[r²SCAN on HSE06 geometries] alpha-quartz SiO2, point defect Zr_Si, charge state -1, total spin 1/2, approximate point group C2 (remark: a lower, rearranged state exists): spin population summed over all O atoms = 0.36 electrons, spin population summed over all Si atoms = 0.03 electrons, spin population summed over all Zr atoms = 0.61 electrons